Computed values

r²SCAN gives a self-supporting film (orientation (101), thickness 1.12 nm) of Mo₂N (I4₁/amd, No. 141) (18 atomic layers, both faces Mo-terminated and cut 0.94 Å above the next Mo/N layer, 300 K, current along [010], by projection on atomic spheres) a G_layer/G_total (ballistic, layer 1 from the top, Mo) of 11.6 %, a G_layer/G_total (ballistic, layer 2 from the top, Mo) of 6.0 %, a G_layer/G_total (ballistic, layer 3 from the top, N) of 1.6 %, a G_layer/G_total (ballistic, layer 4 from the top, N) of 0.8 %, a G_layer/G_total (ballistic, layer 5 from the top, Mo) of 6.2 % and a G_layer/G_total (ballistic, layer 6 from the top, Mo) of 7.0 %.

r²SCAN gives a self-supporting film (orientation (010), thickness 2.25 nm) of TiSi₂ (Cmcm, No. 63) (16 atomic layers, both faces Si-terminated and cut 1.99 Å above the next Ti layer, 300 K, current along [100], by projection on atomic spheres) a G_layer/G_total (ballistic, layer 7 from the top, Ti) of 10.0 % and a G_layer/G_total (ballistic, layer 8 from the top, Si) of 0.9 %.